crystal; symmetry; system; theory; remark; result
pristine anatase TiO2(101); -; "surface O atom (bonded to 2 Ti, and to Si of the adsorbate; 0.1 Å above the adsorbate-free surface's top heavy atom) beside reacted SiF4 (split into F3Si (on O and Ti) and F (on Ti)), adsorption density 0.86 nm⁻²"; r²SCAN on r²SCAN+rVV10 geometries; other products may be lower; "Bader charge of O (ground state) -1.46 e; Bader charge of O (with the core hole, counting its charge) -0.86 e"
(111) surface of nickel carrying 1.2 I per nm² on the terrace; -; etch step *Ni + *I → NiI(g) (the Ni is an adatom, and takes I from the terrace), cell area 0.83 nm²; r²SCAN+rVV10; "not checked against measurements; the open-shell product is less sure"; overall barrier (largest rise from any state to a later one, desorption included) 3.85 eV
non-crystalline Ga-Zn oxide of metal composition Ga:Zn = 5:1; -; "O atom (bonded to 2 Ga and 1 Zn; 3.75 Å from the defect) at an O vacancy holding one H (charge -1; as H on metal; the missing O was bonded to 3 Ga; nearest metals Ga at 1.8 Å, Ga at 1.8 Å, Ga at 2.5 Å, Ga at 3.4 Å and Ga at 3.7 Å)"; LAK on r²SCAN geometries; "such values missed their lab check; a learned potential made the glass; metals trap two of the electrons"; quadrupole coupling C_Q of ¹⁷O 4.16 MHz
free-standing (101) slab of polar orthorhombic (Pca21) Hf0.5Zr0.5O2 with 8 cation layers; -; polarization along the c axis, alternating Hf/Zr layers, coverage of 1 HCl per 37 Å² on each surface; r²SCAN+rVV10; "not checked against measurements; it may have no barrier to the lower form; only metastable"; "polar displacement in the film's middle as a share of the bulk's (along the bulk's direction) 53 %; polar displacement of the cations relative to the anions in the film's middle (in-plane magnitude) 0.160 Å; polar displacement of the cations relative to the anions in the film's middle (toward the positive face) 0.056 Å"
rutile SnO2; P42/mnm; Zn_Sn-Nb_Sn pair, charge +1, spin 1, about C1 symmetry, nucleus: Sn with 6 O at 2.03 to 2.08 Å, 4.7 Å from the atom with the most spin; DFT-HSE06; the isotropic part lacks core polarization; "principal ¹¹⁹Sn hyperfine value (smallest in size) 10.9 MHz; principal ¹¹⁹Sn hyperfine value (middle in size) 11.2 MHz; principal ¹¹⁹Sn hyperfine value (largest in size) 11.7 MHz"
α-Al2O3; -; Si_Al-Hf_Al pair, charge -1, spin 1/2, about C3 symmetry, nucleus: Si with 3 O at 1.87 Å, part of the defect and with the most spin; DFT-HSE06; "this charge is never the stable one; the isotropic part lacks core polarization"; "isotropic ²⁹Si hyperfine coupling a -889 MHz; axial ²⁹Si hyperfine coupling b (A∥ = a + 2b) -59.6 MHz"
InGaAs2; -; recoiling Ga atom, CuAu-ordered zinc blende structure, bonded to 4 As, 144-atom cell at 0 K, kicked along [-0.75 1 0.93], 65° from pointing at a bonded neighbour, on a line that passes 2.0 Å from the In atom 3.6 Å ahead, one trajectory after a recoil of 8.29 eV; r²SCAN molecular dynamics; -; "distance of the struck atom from its site (at 5.19 fs) 0.25 Å; distance of the struck atom from its site (at 7.56 fs) 0.36 Å; distance of the struck atom from its site (at 12.4 fs) 0.58 Å; distance of the struck atom from its site (at 17.38 fs) 0.81 Å; distance of the struck atom from its site (at 27.81 fs) 1.25 Å; distance of the struck atom from its site (at 39.04 fs) 1.70 Å"
fluorinated monoclinic HfO2(001) with 7.6 × 10¹⁴ bridging F atoms/cm²; -; "surface Hf atom (bonded to 4 O and 2 F, and to O of the adsorbate; 0.9 Å below the adsorbate-free surface's top heavy atom) beside intact adsorbed hexafluoroacetylacetone (enol), adsorption density 0.95 nm⁻²"; HSE06 ΔSCF on r²SCAN+rVV10 geometries; "its lab check passed, but had no case like this; one of several forms of this termination; the surface is metastable, as it has a lower form; its calibration, in a metal, may not carry over; at best metastable, as a reacted form is lower; less sure for a transition metal in a compound"; core-level Hf 4f7/2 binding energy (from the vacuum level of the adsorbate-free surface, calibrated to one measured line) 22.51 eV